DFT results

With r²SCAN+rVV10, we obtain for B substituting for Si at the coincidence interface of tetragonal MoSi2(110) with bilayer graphene (lowest-energy site, 1 solute per 0.71 nm², 4:13 surface-cell match, 13.9° rotation, graphene strained 2.1% and 1.8%) (remark: an idealized interface, with no sites tried inside the graphene) a minimum B-Si distance from the solute of 2.00 Å, a minimum B-Mo distance from the solute of 2.32 Å, a QTAIM charge of the B solute of -1.67 e and a Voronoi atomic volume of segregated B of 12.9 Å3.